Calculated properties

## tetragonal MoPd6Zn (P4/mmm, #123)
r2SCAN results
electronic density of states near the Fermi level (within about 0.2 eV): 0.488 states/eV per atom

## Ta2Mo3N5 (P-6m2)
AM05 results
electronic density of states near the Fermi level (within about 0.2 eV): 0.409 states/eV per atom

## cubic Y6InBiO2 (Fm-3m, #225), -0.5% strain applied along the [110] axis
LDA results
electronic density of states near the Fermi level (within about 0.2 eV): 0.852 states/eV per atom
energy relative to the unstrained structure: 0.143 meV atom⁻¹
tension-positive uniaxial stress: -0.480 GPa

## Ru2RhNi (P2/m)
LDA results
remark: doubtful: the average over energy may be far from the value at the Fermi level itself, and can even change the other way
electronic density of states near the Fermi level (within about 0.2 eV): 1.300 states/eV per atom

## tetragonal InSn3 (I4/mmm, #139)
MS1 results
remark: doubtful
electronic density of states near the Fermi level (within about 0.2 eV): 0.419 states/eV per atom

## tetragonal PdPb2 (I4/mcm, #140), same cell size and shape as PdIn2
PBEsol results
electronic density of states near the Fermi level (within about 0.2 eV): 0.427 states/eV per atom

## rhombohedral Sr2RuGa (R3m, #160), biaxial ε_∥ = +1.5%, (0001) plane
r2SCAN+rVV10 results
electronic density of states near the Fermi level (within about 0.2 eV): 0.807 states/eV per atom
average Fermi velocity: 3.791 10⁵ m/s
energy relative to the unstrained structure: 5.008 meV atom⁻¹
half-trace of the in-plane stress tensor (compression negative): 1.603 GPa

## tetragonal HfZrMoRh (P4mm, #99)
LDA results
electronic density of states near the Fermi level (within about 0.2 eV): 0.830 states/eV per atom
average Fermi velocity: 3.296 10⁵ m/s

## orthorhombic NbWS4 (Amm2, #38)
BEEF-vdW results
electronic density of states near the Fermi level (within about 0.2 eV): 0.478 states/eV per atom

## tetragonal ordered Hf0.5Zr0.5VSi (I4mm, #107), same cell size and shape as HfZrNb2Si2
vdW-DF-cx results
electronic density of states near the Fermi level (within about 0.2 eV): 0.625 states/eV per atom

## tetragonal VCu (P4/mmm, #123), same cell size and shape as VPt
optB86b-vdW results
electronic density of states near the Fermi level (within about 0.2 eV): 1.395 states/eV per atom
average Fermi velocity: 3.048 10⁵ m/s

## AuPbBi (F-43m)
LDA results
electronic density of states near the Fermi level (within about 0.2 eV): 0.408 states/eV per atom
average Fermi velocity: 8.079 10⁵ m/s

## monoclinic Ag2Al (C2/m, #12)
PBEsol results
electronic density of states near the Fermi level (within about 0.2 eV): 0.291 states/eV per atom

## rhombohedral SnGeSc2S5 (R3m, #160)
LDA results
electronic density of states near the Fermi level (within about 0.2 eV): 0.196 states/eV per atom

## hexagonal TaVCN (P6_3mc, #186)
PBEsol results
electronic density of states near the Fermi level (within about 0.2 eV): 0.421 states/eV per atom
Hill shear modulus: 184.6 GPa
VRH Young's modulus: 462.3 GPa
C11: 566.1 GPa
C12: 171.2 GPa
C13: 177.7 GPa

## NiAs-type TiAs, [11-20]–[1-100] shear strain: +1.5%
LAK results
electronic density of states near the Fermi level (within about 0.2 eV): 0.763 states/eV per atom
average Fermi velocity: 3.157 10⁵ m/s
energy relative to the unstrained structure: 0.723 meV atom⁻¹
shear stress τ: 0.874 GPa

## tetragonal Ca2AlN4 (I4/mmm, #139)
rMS-RPBEl results
electronic density of states near the Fermi level (within about 0.2 eV): 0.843 states/eV per atom

## Sc2NiAs (Amm2), -3% biaxial strain in the (001) plane
LDA results
electronic density of states near the Fermi level (within about 0.2 eV): 0.689 states/eV per atom
average Fermi velocity: 2.597 10⁵ m/s
energy relative to the unstrained structure: 23.25 meV atom⁻¹
half-trace of the in-plane stress tensor (compression negative): -7.834 GPa

## TaNi6Ga (P4/mmm)
r2SCAN+rVV10 results
electronic density of states near the Fermi level (within about 0.2 eV): 0.238 states/eV per atom

## tetragonal ordered Ba0.5Sr0.5GaSi (P4mm, #99)
HISS results
electronic density of states near the Fermi level (within about 0.2 eV): 0.302 states/eV per atom

## tetragonal Ir3PtAl4 (P4/mmm, #123)
rVV10 results
electronic density of states near the Fermi level (within about 0.2 eV): 0.197 states/eV per atom

## tetragonal La6MnZnN2 (I4/mmm, #139), biaxial ε_∥ = +2.4%, (110) plane
PBEsol results
electronic density of states near the Fermi level (within about 0.2 eV): 1.012 states/eV per atom
spin polarization ratio near the Fermi energy: -8.34 %
maximum atom-resolved spin moment: 3.891 Bohr magnetons
energy relative to the unstrained structure: 7.836 meV atom⁻¹
half-trace of the in-plane stress tensor (compression negative): 2.161 GPa

## rhombohedral Au3SbSeTe3 (R3m, #160)
r2SCAN results
electronic density of states near the Fermi level (within about 0.2 eV): 0.483 states/eV per atom

## rhombohedral Na2MoBr6 (R-3, #148), -1.5% strain applied along the [11-20] axis
LDA results
electronic density of states near the Fermi level (within about 0.2 eV): 0.616 states/eV per atom
spin polarization ratio near the Fermi energy: 100 %
maximum atom-resolved spin moment: 1.665 Bohr magnetons

## La4CuGa (P4/mmm)
HSE03 results
remark: doubtful: it relaxed to a cell whose proportions differ from the given one's by over 8%
electronic density of states near the Fermi level (within about 0.2 eV): 1.167 states/eV per atom

## Y2SiTe (I41/amd), on the lattice of Y2SiSe
r2SCAN results
electronic density of states near the Fermi level (within about 0.2 eV): 0.157 states/eV per atom

## SrAgLiSi2 (I-4m2)
r2SCAN results
electronic density of states near the Fermi level (within about 0.2 eV): 0.328 states/eV per atom
direction-averaged ω_p: 4.672 eV
unscreened plasma energy in the basal plane: 4.364 eV
bare c-axis plasma frequency ω_p,c: 5.233 eV
(ρλ)_avg over directions: 16.15 10⁻¹⁶ Ω m²
resistivity–mean free path product in the basal plane: 18.15 10⁻¹⁶ Ω m²

## hexagonal BaZnGa (P6_3/mmc, #194)
HSEsol results
electronic density of states near the Fermi level (within about 0.2 eV): 0.763 states/eV per atom

## NbMoN (P4/nmm), -1% biaxial strain in the (001) plane
PBEsol results
electronic density of states near the Fermi level (within about 0.2 eV): 0.284 states/eV per atom
energy relative to the unstrained structure: 5.233 meV atom⁻¹
half-trace of the in-plane stress tensor (compression negative): -7.106 GPa

## Cu2GeSe2Te (Imm2)
MS2 results
electronic density of states near the Fermi level (within about 0.2 eV): 0.053 states/eV per atom

## 1T-PdSe2, external pressure of 1 GPa
rVV10 results
electronic density of states near the Fermi level (within about 0.2 eV): 0.437 states/eV per atom
average Fermi velocity: 5.390 10⁵ m/s

## rhombohedral Si3C (R3m, #160), external pressure of 10 GPa
GFN1-xTB (tight binding) results
electronic density of states near the Fermi level (within about 0.2 eV): 0.168 states/eV per atom
average Fermi velocity: 4.156 10⁵ m/s